Simulation summary

interstitial O near the interface of orthorhombic Hf0.5Zr0.5O2(100) on amorphous SiO2, 5.6 Å into the orthorhombic Hf0.5Zr0.5O2 from interface 2, bonded to 2 Hf + 1 O at charge 0, bonded to 2 Hf + 1 Zr at charge -2 | HSE06 (remark: one site in one model; shallow levels aren't counted) | q_stable at EF = E_VBM of orthorhombic Hf0.5Zr0.5O2: 0.00 e | stable charge state with the Fermi level at the CBM of orthorhombic Hf0.5Zr0.5O2: -2 e